First-principles data

Q: What does r²SCAN give for Nb6GaC4 (space group Cmcm)?
A: The shear modulus μ is 138 GPa, the Young's modulus is 346 GPa, the negative ratio of transverse to axial strain is 0.26, the calculated density is 7.85 g/cc, the bulk modulus of elasticity is 239 GPa and the universal anisotropy index A^U is 0.27.

Task: estimate the r²SCAN result for cubic FeRuIrSi (space group F4̄3m).
Answer: average volume per atom 12.9 Å^3/atom

Q: What does r²SCAN give for tetragonal La₂Cu₄Zn₃Ga (space group P4̄m2)?
A: The width of the hyperbolic region is 0.00 eV and the mean imaginary part of the interband dielectric function from 800 to 2500 nm is 52.

Task: estimate the r2SCAN+rVV10 result for monoclinic Sc₂OBr₃ (space group C2/m).
Answer: ΔE_hull 6 meV per atom, cohesive energy (E_coh) 5.04 eV/atom and calculated density 4.01 g/cc